Simulation summary

SrTl3 [No. 194] was studied in r2SCAN meta-GGA, where its density equals 9.60 g/cm³, its energy above competing phases equals 18 meV/atom, its cohesive energy equals 2.33 eV/atom and its states at Fermi level equals 0.61 per eV per atom.
Ni3GaAl3Si2 [No. 119] was studied in r2SCAN meta-GGA, where its density equals 5.02 g/cm³, its energy above competing phases equals 28 meV/atom, its cohesive energy equals 4.58 eV/atom and its states at Fermi level equals 0.36 per eV per atom.